First-principles data

Task: estimate the PET-OMAD-S (machine-learned potential) result for ordered CaAl1.5Ga2.5 (Amm2).
Answer: lowest Γ-point phonon frequency excluding acoustic modes (imaginary reported as negative) -33.15 cm-1

Task: estimate the DFT-PBEsol result for Nb2Ti2BiSb (I4mm).
Answer: lowest Γ-point phonon frequency excluding acoustic modes (imaginary reported as negative) 80.17 cm-1

Q: What does DFT-PBEsol give for MoIr5Si4 (P4/mmm)?
A: The lowest Γ-point phonon frequency excluding acoustic modes (imaginary reported as negative) is -27.88 cm-1.

Task: estimate the DFT-PBEsol result for Na4WO5 (I4).
Answer: lowest Γ-point phonon frequency excluding acoustic modes (imaginary reported as negative) 142.3 cm-1, mean high-frequency relative permittivity 3.219, polarization-averaged long-wavelength refractive index 1.794 and Δn (ne − no) -0.102

Task: estimate the DFT-PBEsol result for H-type lanthanum pyrosilicate (-0.8% uniaxial deformation along [010]).
Answer: lowest Γ-point phonon frequency excluding acoustic modes (imaginary reported as negative) 49.07 cm-1, mean high-frequency relative permittivity 3.772 and polarization-averaged long-wavelength refractive index 1.942
Experiment gives unstrained La2Si2O7 (phase not stated) a refractive index of 1.762 (at 589 nm, greatest principal value).

Q: What does bond-order (force field) give for ordered Cd0.5Zn0.5Te (R3m) (-1% isotropic strain within the (0001) plane)?
A: The lowest Γ-point phonon frequency excluding acoustic modes (imaginary reported as negative) is 61.74 cm-1.

Task: estimate the PET-MAD-S 1.6 (machine-learned potential) result for NbTa2W8 (C2/m).
Answer: lowest Γ-point phonon frequency excluding acoustic modes (imaginary reported as negative) 99.45 cm-1

Q: What does r2SCAN+D3(BJ) give for XeC2O4F2 (C2/m) (at a pressure of 1 GPa)?
A: The lowest Γ-point phonon frequency excluding acoustic modes (imaginary reported as negative) is 63.50 cm-1.